r2SCAN meta-GGA gives BePd₃ [Cmcm] (remark: not checked against measurements) a Fermi surface area summed over both spins of 25.6 Å⁻², a mean Fermi velocity of 7.06 ×10⁵ m/s and a density of states at the Fermi level of 0.304 states/(eV atom).
DD-r2SCAN predicts that the Cl–C complex (ClC–CSi) in 4H-SiC (hexagonal C site plus cubic (k) Si site, M(q = 0) = 1 μ_B, M(q = -1) = 0 μ_B) (remark: the same atoms are lower as another defect; depends on the cell's size; such values missed their lab check) has an emission width at 0 K (hole capture at charge -1) of 0.50 eV.
PBEsol on r2SCAN geometries predicts that interstitial Ta diffusion in MoC [P6̄m2] (remark: not checked against measurements; a lower path may be missing) has a migration barrier (within the (001) plane) of 4.34 eV, a upper bound on the migration barrier (in all three dimensions) of 4.44 eV, a solution energy at the highest saddle (against bulk Ta) of 12.63 eV and a migration barrier as a true interstitial, never resting on a host atom's site of 3.91 eV.
r2SCAN-D4//ωB97X-D3(BJ) (ωB97X-V for some structures) predicts that the WH₂(O)F₂···AlH₂F product complex formed by gas-phase ligand exchange between WH(O)F₃ and AlH₃ (total electron spin 0) (remark: not checked against measurements) has an enthalpy at 298 K relative to the separated reactants of -223.6 kJ/mol.
PBE0-D3(BJ)/SMD//B3LYP-D4 gives the attack of HF(aq) that breaks the Si–N bond of Si(OH)₃-NH₂ (a cluster representing silicon nitride) (2 additional explicit H₂O, etchant at 1 mol L⁻¹, associative reaction path) (remark: this method missed its lab check; ωB97M-V's Si-N barriers are far below those from measured etch rates) a Gibbs energy barrier at 25 °C (largest rise from the reactants or any minimum reached first) of 23.8 kJ/mol and a log10 of the Eyring rate per bond in s⁻¹ (25 °C, 1 mol/L of etchant) of 8.6.
ωB97X-D3(BJ) predicts that the reactant adduct in the vapor-phase ligand-exchange step GaHF₂ + AlH₃ → GaH₂F + AlH₂F (total electron spin 0) has a Al-F distance (bond that the reaction forms) of 3.74 Å and a Al-F Mayer bond order (bond that the reaction forms) of 0.00.
PBEsol + defect scattering theory gives the vacancy–C complex (V_Al–Cᵢ) in ScAl₃ [Pm3̄m] (remark: not checked against measurements) a residual resistivity in the dilute limit of 17.2 μΩ cm per at.%.
ωB97M-V/C-PCM//B3LYP-D4 gives the wet-etch step cleaving the Ge-H bond of GeH(SiH₃)₂-H (SiGe cluster model) with HF and H₃O⁺ in water (direct mechanism with no adduct intermediate, 3 additional explicit waters, preformed etchant complex at 1 mol/L) (remark: this method missed its lab check; the change with temperature is unreliable; ωB97M-V's barriers for Ge and SiGe are far above those from measured etch rates) a log10 of the Eyring rate per bond in s⁻¹ (80 °C, 1 mol/L of preassociated etchant) of -9.8.